Computed values

## interstitial H near the SiO₂/GaN(11̄00) interface, 5.3 Å into GaN from interface 1, charge +1 configuration bonded to 1 N, charge -1 configuration bonded to 3 Ga
HISS results
remark: one site in one model; shallow levels aren't counted; its depth differs with its charge
q(E_F = E_VBM), GaN: 1 e
favored charge state under n-type-limit conditions, E_F = E_C of GaN: -1 e